Simulation summary

GGA-PBEsol predicts that MnFePd2Ni4 in #25 has a formation enthalpy of -0.07 eV/atom. When unstrained CaF2 (Fm-3m) is measured, the band gap is 12.6 eV. DFT-LDA gives CaF2 in #225 ((110)-plane biaxial strain: +3%, cell clamped out of plane) a calculated electronic band gap of 6.52 eV.